DFT results

| Formula | Symmetry | Theory | Result |
|---|---|---|---|
| BaPd2Ge2 | Cmcm | r2SCAN | occupation n_4p per Ge atom 3.0; occupied Ge 4p band center relative to the Fermi level -2.83 eV |
| Tb4Ir7Ge6 | Im-3m | r2SCAN | occupation n_5d per Tb atom 2.2; occupied Tb 5d band center relative to the Fermi level -3.51 eV; occupation n_5d per Ir atom 8.0; occupied Ir 5d band center relative to the Fermi level -2.97 eV; occupation n_4s per Ge atom 1.3; occupied Ge 4s band center relative to the Fermi level -9.41 eV |
| In6SnBi2 | C2/m | r²SCAN+rVV10 | occupation n_5s per In atom 1.3; occupied In 5s band center relative to the Fermi level -4.90 eV; occupation n_5p per In atom 1.7; occupied In 5p band center relative to the Fermi level -3.47 eV; occupation n_5s per Sn atom 1.5; occupied Sn 5s band center relative to the Fermi level -6.79 eV |
| Ca2PaNpO8 | P2/m | r2SCAN | occupation n_6d per Pa atom 1.5; VBM-referenced center of mass of the occupied Pa 6d partial DOS -3.16 eV; occupation n_5f per Pa atom 1.5; VBM-referenced center of mass of the occupied Pa 5f partial DOS -1.57 eV; occupation n_6d per Np atom 1.6; VBM-referenced center of mass of the occupied Np 6d partial DOS -3.94 eV |
| SrMgUO5 | C2/c | r2SCAN | occupation n_6d per U atom 1.7; VBM-referenced center of mass of the occupied U 6d partial DOS -3.08 eV; occupation n_5f per U atom 2.4; VBM-referenced center of mass of the occupied U 5f partial DOS -1.77 eV; occupation n_2p per O atom 4.8; VBM-referenced center of mass of the occupied O 2p partial DOS -1.90 eV |
| AgInF4 | Cmmm | r2SCAN | occupation n_2p per F atom 5.6; VBM-referenced center of mass of the occupied F 2p partial DOS -4.25 eV |
| C9H9N3O2 | P-1 | r²SCAN+rVV10 | occupation n_2p per C atom 2.8; VBM-referenced center of mass of the occupied C 2p partial DOS -5.22 eV; occupation n_1s per H atom 0.6; VBM-referenced center of mass of the occupied H 1s partial DOS -5.66 eV; occupation n_2p per O atom 4.4; VBM-referenced center of mass of the occupied O 2p partial DOS -4.10 eV |
| Mg2VN3 | Cmc2_1 | r2SCAN | occupation n_3d per V atom 3.1; VBM-referenced center of mass of the occupied V 3d partial DOS -2.91 eV; occupation n_2p per N atom 4.5; VBM-referenced center of mass of the occupied N 2p partial DOS -2.13 eV |
| YBi2NiO6 | R3 | r²SCAN+U | occupation n_4d per Y atom 1.2; VBM-referenced center of mass of the occupied Y 4d partial DOS -3.53 eV; occupation n_6s per Bi atom 1.6; VBM-referenced center of mass of the occupied Bi 6s partial DOS -8.64 eV; occupation n_6p per Bi atom 1.3; VBM-referenced center of mass of the occupied Bi 6p partial DOS -4.14 eV |
| Ce3Ni13B2 | P6/mmm | r2SCAN | occupation n_2p per B atom 2.6; occupied B 2p band center relative to the Fermi level -4.42 eV |
| Fr2RbCmCl6 | Fm-3m | r²SCAN+rVV10 | occupation n_4p per Rb atom 6.0; VBM-referenced center of mass of the occupied Rb 4p partial DOS -8.52 eV; number of electrons in occupied 6d states per curium atom 1.8; number of electrons in occupied 5f states per curium atom 7.1; centre of the filled Cm 5f band with respect to the valence band maximum -0.98 eV; occupation n_3p per Cl atom 5.6 |
| Sc11Pd4In9 | Cmmm | r2SCAN | occupation n_5p per In atom 2.5; occupied In 5p band center relative to the Fermi level -2.57 eV |
| Sc4Sb2TeSe | P2/m | r2SCAN | occupation n_5s per Te atom 1.7; occupied Te 5s band center relative to the Fermi level -12.89 eV; occupation n_5p per Te atom 4.7; occupied Te 5p band center relative to the Fermi level -4.51 eV; occupation n_4p per Se atom 4.8; occupied Se 4p band center relative to the Fermi level -4.88 eV |
| Ag2PbMnF8 | P2/m | r²SCAN+U | occupation n_3d per Mn atom 4.6; VBM-referenced center of mass of the occupied Mn 3d partial DOS -5.59 eV; occupation n_2p per F atom 5.6; VBM-referenced center of mass of the occupied F 2p partial DOS -4.29 eV |
| Bi4Ta2O11 | P-1 | r2SCAN | occupation n_6s per Bi atom 1.8; VBM-referenced center of mass of the occupied Bi 6s partial DOS -8.13 eV; occupation n_6p per Bi atom 1.3; VBM-referenced center of mass of the occupied Bi 6p partial DOS -3.72 eV; occupation n_5d per Ta atom 2.3; VBM-referenced center of mass of the occupied Ta 5d partial DOS -3.99 eV |
| (NH4)2CO3·H2O | Pnma | r²SCAN+rVV10 | occupation n_2p per C atom 1.4; VBM-referenced center of mass of the occupied C 2p partial DOS -5.53 eV; occupation n_1s per H atom 0.4; VBM-referenced center of mass of the occupied H 1s partial DOS -7.30 eV; occupation n_2p per O atom 4.9; VBM-referenced center of mass of the occupied O 2p partial DOS -3.04 eV |
| Ta3Fe7NiPt | P3m1 | r2SCAN | occupation n_5d per Ta atom 4.1; occupied Ta 5d band center relative to the Fermi level -2.67 eV; occupation n_3d per Fe atom 6.8; occupied Fe 3d band center relative to the Fermi level -2.64 eV; occupation n_3d per Ni atom 8.8; occupied Ni 3d band center relative to the Fermi level -2.47 eV |
| AuGaTe3 | P-1 | r²SCAN+rVV10 | occupation n_5d per Au atom 9.5; occupied Au 5d band center relative to the Fermi level -4.75 eV; occupation n_4s per Ga atom 1.2; occupied Ga 4s band center relative to the Fermi level -7.14 eV; occupation n_4p per Ga atom 1.9; occupation n_5s per Te atom 1.8 |
| hilgardite-3A (Ca2B5O9Cl·H2O) | P1 | r2SCAN | occupation n_1s per H atom 0.3; VBM-referenced center of mass of the occupied H 1s partial DOS -7.36 eV; occupation n_2p per B atom 1.1; VBM-referenced center of mass of the occupied B 2p partial DOS -5.13 eV; occupation n_2p per O atom 5.0; VBM-referenced center of mass of the occupied O 2p partial DOS -3.13 eV |
| CaInBi | Cmcm | r²SCAN+rVV10 | occupation n_5s per In atom 1.2; occupied In 5s band center relative to the Fermi level -6.34 eV; occupation n_5p per In atom 2.1; occupation n_6s per Bi atom 1.7; occupied Bi 6s band center relative to the Fermi level -11.28 eV; occupation n_6p per Bi atom 4.3 |
| CsTi3F9 | C2/m | r²SCAN+U | occupation n_5p per Cs atom 6.0; occupied Cs 5p band center relative to the Fermi level -10.23 eV; occupation n_3d per Ti atom 2.1; occupied Ti 3d band center relative to the Fermi level -3.84 eV; occupation n_2p per F atom 5.6; occupied F 2p band center relative to the Fermi level -7.43 eV |
| ScNi6Ge4 | P-6m2 | r2SCAN | occupation n_4p per Ge atom 3.1; occupied Ge 4p band center relative to the Fermi level -4.30 eV |
| LaIr2B2N | I4/mmm | r2SCAN | occupation n_2p per B atom 2.2; occupied B 2p band center relative to the Fermi level -5.28 eV; occupation n_2p per N atom 4.1; occupied N 2p band center relative to the Fermi level -5.25 eV |
| KH2C10O8S4 | P-1 | r2SCAN | occupation n_2p per O atom 4.6; occupied O 2p band center relative to the Fermi level -4.54 eV; occupation n_3p per S atom 3.5; occupied S 3p band center relative to the Fermi level -5.03 eV |
| SrLaNi2Ge4 | Amm2 | r2SCAN | occupation n_4s per Ge atom 1.5; occupied Ge 4s band center relative to the Fermi level -8.65 eV; occupation n_4p per Ge atom 3.0; occupied Ge 4p band center relative to the Fermi level -2.89 eV |
| BaIr2Ga3 | Cmcm | r2SCAN | occupation n_5p per Ba atom 5.9; occupied Ba 5p band center relative to the Fermi level -13.69 eV; occupation n_5d per Ir atom 8.1; occupied Ir 5d band center relative to the Fermi level -2.80 eV; occupation n_4s per Ga atom 1.2; occupied Ga 4s band center relative to the Fermi level -7.09 eV |
| Pd3CuAg2 | Cmmm | r2SCAN | occupation n_4d per Pd atom 9.5; occupied Pd 4d band center relative to the Fermi level -2.15 eV; occupation n_3d per Cu atom 9.8; occupied Cu 3d band center relative to the Fermi level -2.04 eV; occupation n_4d per Ag atom 9.8; occupied Ag 4d band center relative to the Fermi level -4.37 eV |
| Sc2PdGa3 | Fmmm | r2SCAN | occupation n_3d per Sc atom 1.8; occupied Sc 3d band center relative to the Fermi level -2.09 eV; occupation n_4d per Pd atom 9.2; occupied Pd 4d band center relative to the Fermi level -3.64 eV; occupation n_4s per Ga atom 1.1; occupied Ga 4s band center relative to the Fermi level -7.01 eV |
| La8Al2Si | C2/m | r2SCAN | occupation n_5d per La atom 2.3; occupied La 5d band center relative to the Fermi level -1.29 eV; occupation n_4f per La atom 0.1; occupied La 4f band center relative to the Fermi level -0.91 eV; occupation n_3p per Al atom 2.1; occupied Al 3p band center relative to the Fermi level -1.31 eV |
| SmRu2Ge2 | I4/mmm | r2SCAN | occupation n_5d per Sm atom 2.0; occupied Sm 5d band center relative to the Fermi level -2.59 eV; occupation n_4d per Ru atom 7.5; occupied Ru 4d band center relative to the Fermi level -2.21 eV; occupation n_4s per Ge atom 1.3; occupied Ge 4s band center relative to the Fermi level -9.27 eV |
| Pu2RuAg | P4/mmm | r2SCAN | occupation n_6d per Pu atom 2.3; occupied Pu 6d band center relative to the Fermi level -2.27 eV; occupation n_5f per Pu atom 5.4; occupied Pu 5f band center relative to the Fermi level -1.03 eV; occupation n_4d per Ru atom 7.2; occupied Ru 4d band center relative to the Fermi level -2.30 eV |
| TlLaO | P4/nmm | r2SCAN | occupation n_6s per Tl atom 1.5; occupied Tl 6s band center relative to the Fermi level -6.14 eV; occupation n_6p per Tl atom 1.8; occupied Tl 6p band center relative to the Fermi level -1.84 eV; occupation n_5d per La atom 1.3; occupied La 5d band center relative to the Fermi level -4.40 eV |